Compound  Space group  System  Theory  Remark  Result
zinc(II) selenide (ZnSe)  F-43m, No. 216  Se vacancy at the Se core of the 30° Shockley partial, b = 1/6⟨112⟩, ξ ∥ ⟨110⟩, slip plane (111), lowest-energy core configuration found, one defect every 16.0 Å along the line  r²SCAN  this method missed its lab check in Si; includes the potential of a charged line, which depends on the cell  E<sub>b</sub> to the dislocation (E<sub>b</sub> > 0 attractive), E<sub>F</sub> − E<sub>VBM</sub> = 0.59 eV 2.21 eV; E<sub>b</sub> to the dislocation (E<sub>b</sub> > 0 attractive), E<sub>F</sub> − E<sub>VBM</sub> = 1.77 eV 1.36 eV
adlayer of atomic Cu on Al/Cu-terminated θ-CuAl2(101)  -  slab cell with a surface area of 1.41 nm²  optB88-vdW//rev-vdW-DF2  not checked against measurements  ΔE<sub>f</sub> per adsorbate at 0.7 nm^-2 vs. Cu(s), mean 0.02 eV
H-covered diamond(001)-2×1  -  neutral Sn atom on C's site, in-plane supercell area 1.01 nm²  RPBE//r2SCAN+rVV10  r2SCAN+rVV10 missed its lab check; includes a rearrangement of the surface  E<sub>seg</sub>, 9th → 1st (outermost) layer (negative if favorable) -9.62 eV; E(layer 2) − E(layer 9) -6.39 eV; E<sub>seg</sub>(9→3), inter-row site, negative = favourable -3.62 eV; segregation energy from the ninth to the third atomic layer (under a dimer row), negative if favourable -0.70 eV; segregation energy to the 4th atomic layer from the 9th, between the dimer rows (negative = energetically favored) -2.21 eV; E<sub>seg</sub>(9→4), site below a dimer row, negative = favourable 1.26 eV
interstitially incorporated Ni in amorphous SrTiO<sub>3</sub>  -  q = +3, ensemble mean over amorphous models, lowest-energy site in each  r²SCAN  this method missed its lab check; a learned potential made the glass  first-neighbour distance of the Ni atom 1.81 Å